{"formula": "Pd₂Cd₃", "sg": "P3̄m1, #164", "xc": "MS-B86bl", "near-Fermi-level density of states (DOS, window half-width ≈ 0.2 eV) [states/eV per atom]": 0.384}
{"formula": "TaZr₂CN₂", "sg": "Imm2, #44", "xc": "r2SCAN+rVV10", "near-Fermi-level density of states (DOS, window half-width ≈ 0.2 eV) [states/eV per atom]": 0.300}
{"formula": "BaPd₃Au₂", "sg": "P6/mmm, #191", "xc": "r2SCAN", "near-Fermi-level density of states (DOS, window half-width ≈ 0.2 eV) [states/eV per atom]": 0.575, "Drude plasma energy ħω_p averaged over directions [eV]": 3.749, "Drude plasma frequency for light polarized in the basal plane [eV]": 2.934, "intraband plasma frequency ω_p (E ∥ c) [eV]": 4.996, "orientation-averaged ρλ product [10⁻¹⁶ Ω m²]": 21.68, "in-plane ρλ product [10⁻¹⁶ Ω m²]": 27.60}
{"formula": "TaAlN", "sg": "P4/nmm, #129", "xc": "HSE06", "near-Fermi-level density of states (DOS, window half-width ≈ 0.2 eV) [states/eV per atom]": 0.294}
{"formula": "Pt₃Ag₂Cu", "sg": "P3̄m1, #164", "xc": "OFR2", "near-Fermi-level density of states (DOS, window half-width ≈ 0.2 eV) [states/eV per atom]": 0.406}
{"formula": "MnP-type tungsten monophosphide", "sg": "Pnma, #62", "case": "+3% biaxial strain in the (001) plane", "xc": "HSE06", "near-Fermi-level density of states (DOS, window half-width ≈ 0.2 eV) [states/eV per atom]": 0.286, "elastic strain energy [meV/atom]": 26.52, "mean in-plane stress (negative in compression) [GPa]": 9.468}
{"formula": "NbRuCu", "sg": "P63/mmc", "xc": "PBEsol", "near-Fermi-level density of states (DOS, window half-width ≈ 0.2 eV) [states/eV per atom]": 0.700, "arithmetic mean of the Voigt and Reuss shear moduli [GPa]": 69.32, "polycrystalline Young's modulus (Hill) [GPa]": 189.6, "C11 [GPa]": 360.4, "C12 [GPa]": 251.1, "C13 [GPa]": 109.6}
{"formula": "MoAl", "sg": "Cmmm", "xc": "r2SCAN", "near-Fermi-level density of states (DOS, window half-width ≈ 0.2 eV) [states/eV per atom]": 0.528, "mean magnitude of the group velocity on the Fermi surface [10⁵ m/s]": 7.030, "arithmetic mean of the Voigt and Reuss shear moduli [GPa]": 89.17, "polycrystalline Young's modulus (Hill) [GPa]": 231.5, "isotropic Poisson ratio (VRH)": 0.298, "longitudinal wave speed c_L in a polycrystal [km s⁻¹]": 6.775}